Computed values

clean (0001) surface of ruthenium, reaction HfCp2Me2 → C12H15Hf* + H* (by C-H scission; HfCp2Me2 = bis(cyclopentadienyl)dimethylhafnium) at a full inhibitor layer of (dimethylamino)trimethylsilane (bound by SiMe3(NMe2) → SiC5H14N* + ½ H2; 1.9 per nm²), in-plane cell area 1.57 nm² by r²SCAN+rVV10 (remark: not checked against measurements; the inhibitors move aside, over an unknown barrier) → ΔE_TS (vs. separated reactants) -0.09 eV, ΔE‡ (from the adsorbed state) 0.54 eV, ΔE_TS, inhibited minus uninhibited surface, each at its best site 1.30 eV, energy of the adsorbed products relative to the separated reactants -1.06 eV
amorphous HfO2 with 6.7 OH/nm², reaction [C7H8N]* + HfCl4 → Cl* + [C7H8N]HfCl3 at a full inhibitor layer of p-toluidine (bound by toluidine + OH* → C7H8N* + H2O; 4.2 per nm²), in-plane cell area 1.19 nm² by rev-vdW-DF2//r²SCAN+rVV10 (remark: not checked against measurements; an unconfirmed saddle; one patch of a glass that a learned potential made) → ΔE_TS (vs. separated reactants) 0.96 eV, ΔE‡ (from the adsorbed state) 1.31 eV
hydroxylated m-ZrO2(-111) slab carrying 4.5 bridging OH per nm², reaction Mo(cht)(CO)3 → Mo(cht)(CO)2* + CO (Mo(cht)(CO)3 = tricarbonyl(cycloheptatriene)molybdenum), in-plane cell area 1.33 nm² by optB88-vdW//r²SCAN+rVV10 (remark: r2SCAN+rVV10 missed its lab check on barriers; the saddle may be that of another motion) → ΔE_TS (vs. separated reactants) 0.78 eV
amorphous Al2O3 with 7.2 OH/nm², reaction Si2H6 → SiH2(SiH3)* + H* (with one of the surface's OH pulled off it and onto the Si, so that the unit has no bond to the surface), in-plane cell area 1.11 nm² by ωB97M-V//r²SCAN+rVV10 (remark: r2SCAN+rVV10 missed its lab check on barriers; a lower path may exist; one patch of a glass that a learned potential made; the saddle may be that of another motion; the slab has a lower form) → ΔE_TS (vs. separated reactants) 0.85 eV
clean (111) surface of platinum, reaction Hf(NMe2)4 → Hf(NMe2)3* + NMe2* (Hf(NMe2)4 = tetrakis(dimethylamido)hafnium) at a full inhibitor layer of acetic acid (bound by AcOH → C2H3O2* + ½ H2; 7.2 per nm²), in-plane cell area 1.67 nm² by rev-vdW-DF2//r²SCAN+rVV10 (remark: not checked against measurements; a surface atom is drawn up, over an unknown barrier; from a constrained structure, not a true saddle; the inhibitors move aside, over an unknown barrier) → ΔE_TS (vs. separated reactants) 2.02 eV, ΔE‡ (from the adsorbed state) 2.48 eV, ΔE_TS, inhibited minus uninhibited surface, each at its best site 4.58 eV
amorphous SiO2 with 4.1 OH/nm², reaction Ru(PhEt)(Et-chd) → Ru(PhEt)* + Et-chd (Ru(PhEt)(Et-chd) = (1-ethyl-1,4-cyclohexadiene)(ethylbenzene)ruthenium) at a full inhibitor layer of (dimethylamino)trimethylsilane (bound by SiMe3(NMe2) + H* → SiC3H9* + C2H7N; 2.8 per nm²), less one molecule per cell,, in-plane cell area 1.45 nm² by rev-vdW-DF2//r²SCAN+rVV10 (remark: not checked against measurements; from a constrained structure, not a true saddle; one patch of a glass that a learned potential made; the constraint may raise the top; the slab has a lower form; the true top may be higher) → ΔE_TS (vs. separated reactants) 2.22 eV, ΔE‡ (from the adsorbed state) 3.00 eV, ΔE_TS, inhibited minus uninhibited surface, each at its best site 1.81 eV
clean (110) surface of tungsten, reaction [C6H5N]H* + Ru(EtCp)2 → [C6H5N]Ru(EtCp)* + EtCpH (Ru(EtCp)2 = bis(ethylcyclopentadienyl)ruthenium) at a full inhibitor layer of aniline (bound by aniline → C6H6N* + ½ H2; 2.7 per nm²), in-plane cell area 1.48 nm² by r²SCAN+rVV10 (remark: not checked against measurements) → ΔE_TS (vs. separated reactants) 2.53 eV, ΔE‡ (from the adsorbed state) 3.56 eV, energy of the adsorbed products relative to the separated reactants 2.50 eV
clean (111) surface of copper, reaction [C4H9S]* + Ru(chd)(CO)3 → [C4H9S]Ru(chd)(CO)2* + CO (Ru(chd)(CO)3 = tricarbonyl(1,3-cyclohexadiene)ruthenium) at a full inhibitor layer of butanethiol (bound by BuSH → C4H9S* + ½ H2; 6.1 per nm²), in-plane cell area 1.48 nm² by rev-vdW-DF2//r²SCAN+rVV10 (remark: not checked against measurements; from a constrained structure, not a true saddle) → ΔE_TS (vs. separated reactants) 7.21 eV, ΔE‡ (from the adsorbed state) 7.55 eV